First-principles data

KLaFe2O6 (space group P4/mmm)
functional: DFT (PBEsol)
electronic DOS in a window of about ±0.4 eV centered on the Fermi energy: 0.305 states/eV per atom
spin polarization near the Fermi level: -32.59 %
largest on-site spin moment: 2.457 μ_B

In4Ga2TeSe5 (space group P3m1, trigonal), substitutional zinc impurity at the gallium site (next to 1 In and 3 Se), on 1 of 6 sublattice sites
functional: revPBE0
total magnetization of the cell: 1 μ_B
largest on-site spin moment: 0.143 μ_B

Fe2Zr3Si4 (space group C2/m, monoclinic), (0 1 0) slab, 5.8-Å-thick slab
functional: SevenNet-0 (machine-learned potential)
surface formation energy: 2.01 J/m²

Ti5Ta3N4 (space group P4mm, tetragonal)
functional: BEEF-vdW
electronic DOS in a window of about ±0.4 eV centered on the Fermi energy: 0.729 states/eV per atom

Y2NiAs2 (space group P6_3/mmc, hexagonal), (11-20) slab, 6.1-Å-thick slab
functional: HSE06 hybrid DFT
remark: doubtful: it includes the strain energy of another functional's geometry
surface formation energy: 1.48 J/m²

Ag2TlAlS4 (space group I-4), Ge substituting for Al, 1 in 4
functional: HSE06 hybrid DFT
computed largest Eg near the Fermi energy: 1.196 eV

WTe2 (space group P-6m2), sheet, 1 layer
functional: r2SCAN meta-GGA
EA: 3.67 eV

geikielite (magnesium titanate), substitutional gold impurity at the titanium site, on 1 of 14 sublattice sites
functional: r2SCAN meta-GGA
unit-cell edge length a: 5.070 Å
lattice constant c: 13.90 Å
average bond length at the dopant site (6 nearest neighbors): 2.094 Å
change in average atomic volume: 0.830 %